With DFT-LDA, we obtain for a (10-10) slab of La3ZnIn2 (space group P-3m1) (9.4 Å film) (remark: doubtful: it includes the strain energy of another functional's geometry) an E_surf of 0.9 J/m^2. With EAM (force field), we obtain for a (110) slab of Ta2WCu (space group P4/mmm) (6.9 Å film) an E_surf of 2.2 J/m^2. Calculations on a (11-20) slab of RbHoS2 (space group R-3m) (6.0 Å film) with SevenNet-l3i5 (machine-learned potential) (remark: not the ground state) yield an E_surf of 0.7 J/m^2. Calculations on a (110) slab of PtSbSe (space group Pmn2_1) (9.6 Å film) with HSE (remark: doubtful: it includes the strain energy of another functional's geometry) yield an E_surf of 0.4 J/m^2. With r²SCAN, we obtain for a (111) slab of Sc6In2O (space group Fm-3m) (20.5 Å film) an E_surf of 1.3 J/m^2. With r²SCAN+SOC, we obtain for the (10-10) surface of Sc3RuPt2 (space group P-3m1) (3.9 Å film) (remark: doubtful: it includes the strain energy of another functional's geometry) an E_surf of 1.8 J/m^2. With PET-OMat-S (machine-learned potential), we obtain for a (100) slab of Co2Pt3Ni4 (space group C2/m) (10.4 Å film) an E_surf of 2.4 J/m^2. With HISS, we obtain for the (10-11) surface of Ca3Mg4Y2 (space group P-3m1) (12.9 Å film) (remark: doubtful: it includes the strain energy of another functional's geometry) an E_surf of 0.8 J/m^2. Calculations on a (101) slab of CaScAu4 (space group P4/mmm) (13.3 Å film) with TM (remark: doubtful: it includes the strain energy of another functional's geometry) yield an E_surf of 1.4 J/m^2. Calculations on a (110) slab of WPd2Ag (space group P4/mmm) (5.9 Å film) with r²SCAN yield an E_surf of 1.9 J/m^2. With r²SCAN, we obtain for the (010) surface of CaTa2O6 (space group C2/m) (3.8 Å film) an E_surf of 0.9 J/m^2. With GGA-PBEsol, we obtain for the (11-20) surface of VMoC (space group P3m1) (5.9 Å film) an E_surf of 3.7 J/m^2. Calculations on a (11-20) slab of BaCu2Se2 (space group P-3m1) (6.3 Å film) with PET-MAD-S 1.6 (machine-learned potential) yield an E_surf of 0.3 J/m^2. With MS-B86bl, we obtain for a (11-20) slab of CdGaAsS (space group R3m) (12.1 Å film) (remark: doubtful: it includes the strain energy of another functional's geometry) an E_surf of 0.4 J/m^2. With PET-OMat-S (machine-learned potential), we obtain for a (110) slab of Au2AgZn (space group P4/mmm) (6.3 Å film) an E_surf of 0.8 J/m^2. With rigid-ion Morse (force field), we obtain for a (10-10) slab of CaZnO2 (space group P3_121) (11.0 Å film) an E_surf of 1.2 J/m^2. With HSEsol+SOC, we obtain for a (11-20) slab of TaNb2C2 (space group R-3m) (7.8 Å film) (remark: doubtful: it includes the strain energy of another functional's geometry) an E_surf of 3.7 J/m^2. With HSE, we obtain for the (110) surface of TaNbMo2 (space group P4/mmm) (4.5 Å film) (remark: doubtful: it includes the strain energy of another functional's geometry) an E_surf of 3.0 J/m^2. With HSE, we obtain for the (10-10) surface of Pt3Cu (space group R-3m) (6.3 Å film) (remark: doubtful: it includes the strain energy of another functional's geometry) an E_surf of 1.9 J/m^2. Calculations on a (110) slab of Sc2FeIn (space group P4/mmm) (4.5 Å film) with GGA-PBEsol yield an E_surf of 1.3 J/m^2. Calculations on a (11-20) slab of Zr4AsN2S (space group P-6m2) (6.8 Å film) with GGA-PBEsol yield an E_surf of 1.9 J/m^2. With optPBE-vdW, we obtain for the (101) surface of Ba2Zn (space group I4/mcm) (5.5 Å film) (remark: doubtful: it includes the strain energy of another functional's geometry) an E_surf of 0.4 J/m^2. Calculations on the (111) surface of V (space group Im-3m) (12.0 Å film) with HSE (remark: doubtful: it includes the strain energy of another functional's geometry) yield an E_surf of 2.9 J/m^2. In the lab, V (bcc, Im-3m) shows a mean surface energy of 2.5 J/m². With PET-OMat-S (machine-learned potential), we obtain for a (10-10) slab of Rb2LiCrI6 (space group P-3m1) (20.5 Å film) an E_surf of 0.0 J/m^2.